{"formula": "Na₃AgAl₄O₈ (sodium silver aluminum oxide)", "sg": "#81", "xc": "r²SCAN", "net moment [μB/atom]": 0.00}
{"formula": "Zn₄TiW₃O₁₂ (zinc titanium tungsten oxide)", "sg": "#8", "xc": "DD-RSH-CAM with spin-orbit coupling", "computed band gap [eV]": 3.00}
{"formula": "Cu2V2O7", "sg": "Fdd2", "xc": "r²SCAN", "energy of formation [eV/atom]": -1.88}
{"formula": "intermetallic ThPtIn", "sg": "#189", "xc": "r²SCAN", "bulk modulus [GPa]": 123}
{"formula": "Nb8O9N7", "sg": "Pmm2", "xc": "r²SCAN", "volume [Å³/atom]": 13.0}
{"formula": "CdSe₂ (cadmium selenide)", "sg": "#58", "xc": "r²SCAN+rVV10", "density [g/cm³]": 5.97, "energy above competing phases [meV/atom]": 58, "cohesive energy [eV/atom]": 2.67}
{"formula": "Ti₉C₈ (titanium carbide)", "sg": "#148", "xc": "r²SCAN", "energy of formation [eV/atom]": -1.00}
{"formula": "Sr₃IrO₆ (strontium iridium oxide)", "sg": "#14", "xc": "r²SCAN", "density [g/cm³]": 6.23, "energy above competing phases [meV/atom]": 14, "cohesive energy [eV/atom]": 5.25}
{"formula": "TaNb₂SnC₂ (tantalum niobium tin carbide)", "sg": "#194", "case": "(0001) surface, slab: large", "xc": "RPBE", "adsorption energy of CO by RPBE [eV]": -2.11}
{"formula": "CaN₂OZr₂", "sg": "#139", "xc": "r²SCAN", "bulk modulus [GPa]": 195}
{"formula": "AlMgSbTe", "sg": "#31", "xc": "r²SCAN+rVV10", "electron mass in the lightest direction [mₑ]": 0.25, "electron mass in the heaviest direction [mₑ]": 0.60, "electrons' distance to the next band at their edge [eV]": 0.33, "electrons' least distance to the next band, among the states near their edge [eV]": 0.00, "distance from the electrons' edge to the other spin's [eV]": 0.00, "hole mass in the lightest direction [mₑ]": 0.15}
{"formula": "K2BiCu4O8", "sg": "P2/c", "xc": "r²SCAN", "density [g/cm³]": 5.17, "energy above competing phases [meV/atom]": 52, "cohesive energy [eV/atom]": 3.82, "states at Fermi level [per eV per atom]": 0.11}
{"formula": "intermetallic PdAg", "sg": "#166", "xc": "r²SCAN", "density [g/cm³]": 11.14, "energy above competing phases [meV/atom]": 38, "cohesive energy [eV/atom]": 3.52, "states at Fermi level [per eV per atom]": 0.59}
{"formula": "Co₈O₃₂S₇Te", "sg": "#35", "xc": "r²SCAN+U", "bulk modulus [GPa]": 77}
{"formula": "Nd₃CuO₆ (neodymium copper oxide)", "sg": "#10", "case": "(012) surface", "xc": "r²SCAN", "surface energy [J/m2]": 1.16}
{"formula": "CsYTe₄ (cesium yttrium telluride)", "sg": "#125", "case": "(110) surface", "xc": "r²SCAN+rVV10", "surface energy [J/m2]": 0.44}